PBEsol on rescaled r²SCAN geometries predicts that cleavage along a (10-10) plane doped with Y at Al sites in AlN (aluminium nitride) (P6_3mc, no. 186) (B4 structure, planar density of yttrium atoms 1.62/nm², equivalent to 1 in 4 primitive cells of the plane, zero net cell charge, atomic layers 1.79 Å apart at the cleavage plane, each half ending in Al and N) (remark: not checked against measurements; may depend on the slab's thickness) has a change in relaxed ideal work of fracture per Y atom (energy at the new surface minus that in the bulk, negative if embrittling) of -2.11 eV, a relative change in relaxed work of separation with respect to the pure crystal of -11.6 % and a relaxed cleavage energy (sum over both faces) of 4.14 J/m^2. RPBE on rescaled PBEsol geometries predicts that cleavage along a (0001) plane doped with Y at Co sites in Co (cobalt metal) (P6_3/mmc, no. 194) (Y coverage 4.78 atoms nm⁻² or 1 per 4 primitive 1×1 cells, no net cell charge, cleavage through a 1.98 Å interlayer gap) (remark: the same calculation in PBEsol missed its lab check) has a change in relaxed ideal work of fracture per Y atom (energy at the new surface minus that in the bulk, negative if embrittling) of -2.76 eV and a relative change in relaxed work of separation with respect to the pure crystal of -53.1 %.